{"compound": "NaAgSc2Te4", "space_group": "P4/mmm", "system": "I substituting for Te (next to 2 Ag and 4 Sc), 1 in 16", "method": "AM05", "density of states within about 0.4 eV of the Fermi energy [states/eV per atom]": 0.312}
{"compound": "(110) rock-salt BaSe surface", "space_group": "Fm-3m, No. 225", "system": "6.9 Å thick film", "lab value": "bulk BaSe (NaCl structure, Fm-3m): band gap 3.42 eV (2 K, indirect, X-Gamma)", "method": "HSE06@PBE", "calculated energy band gap [eV]": 1.90}